Crystal  Symmetry  Case  Method  Remark  Result
an O vacancy near the interface of SiO2 on the polar faces of GaN  -  1.8 Å into the amorphous SiO2 from interface 2, the N face, (000-1), of GaN against SiO2, at a site bonded to 1 Ga + 1 Si  r2SCAN meta-GGA  one site in one model; the defect moves or rebonds away from this site; not converged with the cell's size; the same calculation in HSE06 missed its lab check  U_eff = E(q+1) + E(q−1) − 2E(q) at q = +1 -1.38 eV
α-cristobalite SiO2(101) with 4.9 single silanols per nm²  -  surface O atom (bonded to Si, and to Hf of the adsorbate; 0.2 Å above the adsorbate-free surface's top heavy atom) beside the adsorbed product of the step O-H* + Hf(MeCp)2Me(OMe) → O-Hf(MeCp)2(OMe)* + CH4, coverage 0.61 per nm²  PBEsol ΔSCF on r²SCAN+rVV10 geometries  its lab check passed, but had no case like this; the product may have lower forms  O 1s core-level binding energy (CLBE, from the surface's pre-adsorption vacuum level, aligned to one measured peak) 536.50 eV; E_B(O 1s) − E_B(substrate O 1s) -1.44 eV
Al2O3(0001) (α phase, bare surface)  -  etch step *AlF + HF(g) → *AlF-F + H (on 1 O) (HF splitting its H-F bond; once the site has reacted with 1 HF), lateral cell area of 1.37 nm²  r²SCAN+rVV10  -  zero-point correction to the activation barrier from the adsorbed state -0.04 eV; zero-point energy correction to the transition-state energy, relative to the separated reactants 0.04 eV; ZPVE correction to the adsorption energy before reaction 0.09 eV; change in zero-point energy from the separated reactants to the product 0.10 eV
wurtzite-type Al0.67Sc0.33N with yttrium substituted on 16.7% of the cation sites  -  (0001) film, ε_xx = ε_yy = -3%, single SQS cell (Al24Sc16Y8N48)  r²SCAN+rVV10  -  CN_eff(N) 3.6; mean bond length around N 1.973 Å
amorphous InGaZnO4 of low density (5.53 g/cm³)  -  O atom (bonded to 1 In, 1 Ga and 1 Zn at 1.82 to 2.16 Å), defect-free, quenched sample 7  r2SCAN meta-GGA  such values missed their lab check; a learned potential made the glass  ¹⁷O C_Q 5.39 MHz; asymmetry parameter η of the electric field gradient tensor 0.70
gaseous GeBrI2⁻  -  singlet, anion of: bromodiiodogermyl radical  ωB97X-D3(BJ)  -  zero point energy (ZPE) 0.054 eV
O2 interstitial in amorphous In-Ga oxide with a cation ratio of In:Ga = 2:1  -  at a site beside a void where it rests at charge 0 as a triplet O2 molecule, with O bonded to Ga at 2.33 Å, and O bonded to In at 2.41 Å, Fermi level at the conduction band minimum, against O2 gas  HSE06 hybrid DFT  a learned potential made the glass; not checked against measurements, and a related check on crystals missed; without dispersion; one site in one model  defect formation energy, q = 0 2.05 eV; defect formation energy, q = -1 0.80 eV
clean NiSi(010) facet (space group No. 62 in the Pnma setting, shortest lattice vector b)  -  reaction [C5H14NSi]* + HfCl4 → Cl* + [C5H14NSi]HfCl3* at a full inhibitor layer of (dimethylamino)trimethylsilane (bound by SiMe3(NMe2) → SiC5H14N* + ½ H2; 0.9 per nm²), lateral cell area: 1.13 nm²  r²SCAN+rVV10  the slab has a lower form  d_TS(Hf–N), reacting atoms 2.88 Å; d_TS(Hf–Cl), reacting atoms 2.47 Å; d_TS(Cl–Si), reacting atoms 3.67 Å; d_TS(N–Si), reacting atoms 3.72 Å
electron-induced loss of a singly charged fluorine cation from gas-phase SnOF leaving neutral SnO and 2 free electrons  -  -  PBE0-D3(BJ)//ωB97X-D3(BJ)  not checked against measurements  0 K thermochemical threshold energy 20.51 eV
electron-induced loss of a singly charged fluorine cation from gas-phase TiF2 leaving neutral TiF and 2 free electrons  -  -  r²SCAN-D4//ωB97X-D3(BJ)  not checked against measurements  0 K thermochemical threshold energy 23.97 eV
aqueous conversion of [WO2(O2)(OH)]⁻ (roughly trigonal bipyramidal, singlet, ligand bound by 2 O) to [WO(O2)(OH)3]⁻ (pentagonal pyramidal, singlet, ligand bound by 2 O)  -  balanced by liquid water; ligand, in any protonation state: peroxide  r²SCAN-D4/SMD//B3LYP-D4 with no outer waters  not checked against measurements  ΔG°(25 °C) 23.3 kJ/mol
O_Se in free-standing puckered monolayer GeSe  -  -  rev-vdW-DF2  not checked against measurements  neutral defect formation energy referenced to O2 gas and solid Se -1.47 eV
H-covered 4H-SiC(0001)  -  reaction H* + H* → H2(g) (recombinative desorption) at two neighbouring top atoms (Si-H and Si-H), 0.98 nm² slab cell  r²SCAN+rVV10  not checked against measurements  net reaction energy to the desorbed, separated products 3.17 eV
gaseous CuCl(NCMe)  -  name: (acetonitrile)chlorocopper  binary-encounter-Bethe (BEB) theory on Hartree-Fock orbitals with an ωB97M-V threshold  not checked against measurements; its ionization threshold is unsure; Hartree-Fock's electronic state may differ from DFT's  maximum of the total ionization cross section σ_ion(E) for electron collisions 12.1 Å²; electron energy at the ionization cross section maximum 87 eV
*CHCHCHCCHO → *CHCHCHCCO + *H over Cu(111)  -  -  harmonic transition-state theory on optB88-vdW//rev-vdW-DF2  the same calculation in rev-vdW-DF2 missed its lab check on barriers  log10 of the forward rate constant in s⁻¹ at 200 °C 4.4; log10 of the forward rate constant in s⁻¹ at 300 °C 6.1; log10 of the forward rate constant in s⁻¹ at 400 °C 7.2; 300 °C reverse rate constant per site at unit coverages, log10(k/s⁻¹) 9.2
atomic fluorine occupying a subsurface interstice of aluminum/iridium-terminated IrAl(110)  -  F coverage of 2.0 atoms/nm², most favorable site 2.15 to 4.3 Å beneath the surface  rev-vdW-DF2  -  height of the fluorine atom over the uppermost atoms of the pristine surface -2.65 Å; F–Al nearest-neighbour distance 1.85 Å; F–Ir nearest-neighbour distance 2.07 Å; net Bader charge of F -0.91 e
electron-induced loss of a singly charged fluorine cation from gas-phase HfHF3 leaving neutral HfHF2 and 2 free electrons  -  -  PBE0-D3(BJ)//ωB97X-D3(BJ)  not checked against measurements  0 K thermochemical threshold energy 24.40 eV
W(110) whose terrace holds 0.9 Br atoms per nm²  -  etch step *WBr + *Br → WBr2(g) (the W is an adatom, and takes Br from the terrace), lateral cell area of 1.13 nm²  rev-vdW-DF2//r²SCAN+rVV10  not checked against measurements; a higher saddle may lie on the way; the initial surface has a lower form  reaction barrier 0.30 eV
atomic Al adsorbed on Al/Co-terminated CoAl(110)  -  -  rev-vdW-DF2  -  total net Bader charge summed over the adsorbate atoms 0.82 e; work-function difference between the surface with and without the adsorbate, one adsorbate per 0.91 nm² -0.38 eV; highest unscaled harmonic adsorbate frequency ω_max 289 cm⁻¹
Al3Zr4  P6/mmm, #191  Zr vacancy defect, mult. 2, site sym. 6mm  r2SCAN meta-GGA  -  point-defect relaxation volume from a 112-site supercell calculation -12.1 Å³
dissociative electron ionisation of isolated Al(PH3) (products: Al, PH3⁺, 2 e⁻)  -  -  r²SCAN-D4//ωB97X-D3(BJ)  not checked against measurements  0 K thermochemical threshold energy 10.14 eV
Si-O bond-breaking step in wet etching of Hf silicate by aqueous H3PO4 (cluster model Si(OH)3-OHf(OH)3)  -  microsolvated by 3 extra waters, 1 mol/L etchant, associative route  B3LYP-D4/C-PCM  this method missed its lab check; the metal has fewer neighbors than in many solids, so may react far more easily than its film; the metal may hold too few waters; forms with a further bridge, which can be much lower, were left out  Gibbs energy change at 25 °C on going from the structure at the foot of the ωB97M-V barrier to the one at its top 71.8 kJ/mol
diffusion of the Sc vacancy along the coincidence interface of Al3Sc(111) with O-terminated α-quartz SiO2(0001)  -  surface cell ratio 3:4, misorientation 30°, ε1 = 1.7% and ε2 = 1.7% in SiO2  DFT (PBEsol)  the same calculation in r2SCAN missed its lab check; an idealized interface; a lower structure may exist  ΔE_seg (reference: same defect in bulk Al3Sc, negative = segregation favored) -1.17 eV
the reaction Rh(cod)(Cp)* → Rh(cyclo[CH2CH2CHCHCH2CHCHCH])(Cp)* + H* on Rh(111)  -  cod: 1,5-cyclooctadiene  harmonic transition-state theory on RPBE//rev-vdW-DF2  a bond is so stretched that an adsorbate may be little more than its pieces  300 °C reverse rate constant per site at unit coverages, log10(k/s⁻¹) 3.0
free pair of neutral argon and cobalt atoms  -  lowest unrestricted SCF solution located  scalar-relativistic r²SCAN  -  mean-square total spin ⟨S²⟩ at a distance of 0.2 Å 0.75; mean-square total spin ⟨S²⟩ at a distance of 0.25 Å 0.75; mean-square total spin ⟨S²⟩ at a distance of 0.3 Å 0.77; mean-square total spin ⟨S²⟩ at a distance of 0.35 Å 0.76; mean-square total spin ⟨S²⟩ at a distance of 0.4 Å 0.76; mean-square total spin ⟨S²⟩ at a distance of 0.45 Å 0.76
cation–anion codoped Pca2₁ ZrO2 (Sc on 3.12% of cation sites, Cl on 1.56% of anion sites)  -  σ = 0, single SQS configuration, Zr31ScO63Cl  DFT (PBEsol)  -  mean static relative permittivity at constant strain 26.6; ε_11^S (static, a = long axis) 22.9; static dielectric constant along b at fixed strain 28.8; static dielectric constant along the polar c axis at fixed strain 28.1
single Rh atom on suspended single-layer 1T-SnS2 with one V_S in the top face  -  adatom arriving from the upper side, at its relaxed position  r²SCAN+rVV10  this method missed its lab check  height relative to the layer mid-plane (negative below) 1.65 Å
gas-phase dissociative electron attachment e⁻ + Mo(O)Me → MoO + CH3⁻  -  -  PBE0-D3(BJ)//ωB97X-D3(BJ)  not checked against measurements  0 K thermochemical threshold energy 2.87 eV
diffusion of the Si self-interstitial along the coincidence interface of Si-terminated CoSi2(111) with two sheets of graphene  -  3:7 interface supercell, layers twisted by 10.9°, graphene lattice strained 0.1% and 0.1%  r²SCAN+rVV10  the same calculation in r2SCAN missed its lab check; an idealized interface; the defect's lowest form includes an antisite, and might come apart  energy barrier to migration along [-101] 1.75 eV; energy barrier to migration along [1-21] 1.75 eV; minimum migration barrier over directions, relative to the bulk value -1.35 eV; migration barrier in the easiest direction minus the bulk's, plus the segregation energy -3.11 eV
gaseous InCl(NEtMe)  -  name: chloro(ethylmethylamido)indium  ωB97X-D3(BJ)  -  In partial atomic charge (Hirshfeld) 0.25 e; Cl partial atomic charge (Hirshfeld) -0.40 e; net charge on the NEtMe moiety from Hirshfeld population analysis 0.15 e; integrated spin density on the In atom (Hirshfeld partitioning) 0.01; integrated spin density on the Cl atom (Hirshfeld partitioning) 0.02; Hirshfeld spin population on the NEtMe ligand 0.97
pristine (110) facet of Mo  -  ordered monolayer of the carboxylic acid C5H10O2 (R-COOH → RCOO* + ½ H2, R = butyl)  rev-vdW-DF2  this kind of calculation missed its lab check; at one density or more, a carboxylate has bent over, and binds through its carbon too  optimal packing density among 3.58, 4.09 and 4.77 (lowest energy per molecule) 3.58 molecules/nm²
gaseous IrO2F2⁺  -  singlet, cation of: difluorodioxoiridium  ωB97X-D3(BJ)  -  zero point energy (ZPE) 0.306 eV; lowest vibrational frequency in the harmonic approximation 161 cm⁻¹; maximum harmonic vibrational wavenumber 1131 cm⁻¹